Calculated properties

InGeTe3 (P-31m), sheet, 4 layers by SG4 -> electron band mass 0.07 mₑ
SrPbGe (Pnma) by r²SCAN -> mean density of states in a window of roughly ±0.4 eV centred on EF 0.503 states/eV per atom
monoclinic BaO4W (C2/c, No. 15) by DD-RSH-CAM -> calculated largest gap near EF 8.336 eV, calculated E_gap (HOMO-LUMO) 8.336 eV
monoclinic CoMnNi2Pt2(110) (P2/m, No. 10), 13.7 Å film by r²SCAN -> magnetization M 1.4 μ_B/atom
InAu2SbBi2 (R3m), (11-20) surface, 9.4 Å film by PET-OMat-S (machine-learned potential) -> E_surf 0.3 J m⁻²
orthorhombic In2N4SiZn (Fmm2, No. 42) by HSE06 -> calculated bandgap 2.1 eV
rhombohedral Ag2AuGaLa4(11-20) (R-3m, No. 166), 7.9 Å film by sX-LDA -> calculated bandgap 0.0 eV
tetragonal AgAs2LiRa (I-4m2, No. 119) by PET-MAD-S 1.6 (machine-learned potential) (remark: without LO-TO splitting) -> maximum zone-center phonon frequency (no LO-TO splitting) 301 cm-1
WCr3Al2C2 (P3m1), (11-20) surface, 7.2 Å film by HSE06 (remark: doubtful) -> workfunction 4.2 eV
ilmenite-type NiO3Ti(11-20), 5.0 Å film by r²SCAN (remark: not the ground state) -> EA 5.0 eV
TiMnO4 (P2/c), (001) surface, 7.3 Å film by r2SCAN+rVV10 (remark: not the ground state) -> EA 6.0 eV
orthorhombic BaMgO5Y2 (Immm, No. 71) by PBEsol (remark: doubtful) -> hole eff. mass (directional harmonic avg.) 1.391 mₑ
orthorhombic RhTa5 (Cmmm, No. 65) by r²SCAN -> a 3.274 Å, unit cell dimension b 13.63 Å, unit-cell edge length c 4.615 Å
AuCu4 (I4/m), (110) surface, 12.4 Å film by r²SCAN -> mean density of states in a window of roughly ±0.2 eV centred on EF 0.332 states/eV per atom
trigonal IrPdRu(11-20) (P3m1, No. 156), 5.4 Å film by LDA -> workfunction 5.0 eV
rhombohedral Ca3CoMnO6 (R-3c, No. 167) by mBEEF -> largest single-site spin moment (m_max) 2.701 μB
cubic AlCoMnPt(110) (F-43m, No. 216), 4.2 Å film by r²SCAN -> magnetization M 1.4 μ_B/atom
monoclinic Ag4Al3Cu(110) (P2/m, No. 10), 4.9 Å film by r2SCAN+D4+SOC -> mean density of states in a window of roughly ±0.2 eV centred on EF 0.321 states/eV per atom
orthorhombic ordered SrTe0.5Se2.5 (Cmm2, No. 35) by HSE06 -> ρ_calc 5.375 g/cm³, average nearest-neighbor distance 2.676 Å, a 10.26 Å, unit cell dimension b 10.37 Å, unit-cell edge length c 4.052 Å, average Te nearest-neighbor distance 2.559 Å
rhombohedral Cl2Lu2Pb (R-3m, No. 166), nanosheet, 3 layers by vdW-DF-cx -> mean density of states in a window of roughly ±0.2 eV centred on EF 0.202 states/eV per atom
L12 Ni3Sn (Pm-3m, No. 221), W substituting for Ni, 1 in 24 by PBEsol+DMFT -> largest long-lived d-shell local moment in the paramagnetic state 0.119 μB, largest instantaneous d-shell magnetic moment 1.004 μB
tetragonal Al2Ga5InN8 (P-42m, No. 111), neutral vacancy on the Al sublattice (site 2 of 2), 32-atom cell by HSEsol (remark: doubtful: the k-mesh, or the interpolation on it, may be too coarse) -> calculated largest gap near EF 1.394 eV, calculated E_gap (HOMO-LUMO) 0.000 eV, total magnetization of the cell 0.999 μB, largest single-site spin moment (m_max) 0.189 μB
layered Li2O7Ti3, Nb substituting for Ti (site 3 of 3), 1 in 12 by DD-r2SCANH (remark: doubtful) -> total magnetization of the cell 0.000 μB, largest single-site spin moment (m_max) 0.189 μB
tetragonal AuGaSr4(110) (P4/mmm, No. 123), 5.4 Å film by PBEsol -> E_surf 0.5 J m⁻²